Computed values

Q: What does DD-r2SCANH with spin-orbit coupling give for LaGeSe3 [P21/c]?
A: The energy by which the lowest direct gap exceeds the band gap with the DD-r2SCANH functional is 0.24 eV.

Task: estimate the r2SCAN meta-GGA result for La6CoPd2 [P21/c].
Answer: atomic volume 30.5 Å3/atom